Simulation summary

Formula  Symmetry  Method  Remark  E_form [eV per atom]
orthorhombic Ge1 O8 Ti1 Zr2  Cmm2, no. 35  DFT (r2SCAN)  -  -3.07
cubic Hf1 Ni1 Zn2  F-43m, no. 216  DFT (r2SCAN)  -  -0.29
Co7Ag  Fm-3m  hybrid DFT (HSE06)  -  0.00
hexagonal C2 In1 Sb1 V4  P-6m2, no. 187  SevenNet-0 (machine-learned potential)  -  -0.36
monoclinic Al5 As1 N2 P1 Sb1  Cm, no. 8  PET-MAD-S 1.6 (machine-learned potential)  -  -0.59
orthorhombic Y1 Zn2 Zr1  Amm2, no. 38  r2SCAN+SOC  doubtful: it includes the strain energy of another functional's geometry  -0.25
monoclinic Cd1 Mg1 Te7 Zn5  Cm, no. 8  MACE-MPA-0 (machine-learned potential)  -  -0.54
tetragonal Cu1 Pt2 Si1  P4/mmm, no. 123  DFT (r2SCAN)  -  -0.36
GaAlPBi  P3m1  DFT-PBEsol  -  -0.11
tetragonal Co3 Ni1 Zr8  P422, no. 89  LAK  doubtful: it includes the strain energy of another functional's geometry  -0.06
orthorhombic Al1 K1 S3  Cmc21, no. 36  BEEF-vdW  -  -0.82
hexagonal Co5 Ru1  P-62m, no. 189  PET-OMat-S (machine-learned potential)  -  0.09
trigonal Cs1 O8 S2 Y1  P-3m1, no. 164  SevenNet-0 (machine-learned potential)  -  -2.15
rhombohedral F6 I1 K1  R-3, no. 148  PET-MAD-S 1.6 (machine-learned potential)  -  -2.05
monoclinic Al2 Ga1 In3 N6  C2/m, no. 12  DFT (r2SCAN)  -  -0.35
rhombohedral Cu2 La1 Ni1  R-3m, no. 166  WC  -  -0.08